* ordered W0.5Mo0.5Si2(100) slab [C2/m], 11.7 Å film: PBEsol mean distance to the nearest neighbour 2.546 Å, distance between the film's outermost nuclei 10.22 Å, shortest distance between two atoms 2.506 Å
* Zr3CN2 [P-3m1]: PBE density of states within about 0.4 eV of the Fermi level 0.283 states/eV per atom